Simulation summary

| Compound | Space group | Case | Functional | Remark | Result |
|---|---|---|---|---|---|
| LaRuCoSi₂ | I4̄m2 | - | PET-OMat-S (machine-learned potential) | without LO-TO splitting | highest-frequency Γ mode without LO–TO splitting 409 1/cm |
| C7H8Se | P21 | at 1 GPa | r²SCAN+D3(BJ) | doubtful: two programs disagree under rVV10 | cell length a 5.403 Å |
| Pb₅HgS₆ | C2/m | ε_biax = +1.6% in the (001) plane | DFT-PBEsol | doubtful: the gap is so narrow that the bands may be inverted | directionally averaged hole effective mass (harmonic mean) 0.296 m_e |
| Ca₂MgPt₄Ge₃ | P4̄m2 | - | r²SCAN+SOC | - | theoretical energy gap 0.0 eV |
| Nb3Ru5Co4 | Pmmm | - | DFT-PBEsol | - | volume per atom 13 Å3/atom |
| In₂GaAl₂Sb₅ | I4̄m2 | - | DFT-r2SCAN | - | S-wave velocity of the polycrystalline material 2.340 km/s; θ_D from elastic constants 245.1 K |
| LiYbCd | P6̄m2 | -1.5% axial strain in the [112̄0] direction | rMS-RPBEl | - | density of electronic states g(E) within roughly 0.2 eV on either side of the Fermi level 0.673 states/eV per atom |
| Mo₂GaC | R3̄m | - | DFT-r2SCAN | - | density of electronic states g(E) within roughly 0.2 eV on either side of the Fermi level 0.947 states/eV per atom; Fermi velocity averaged over the Fermi surface 3.769 10⁵ m/s |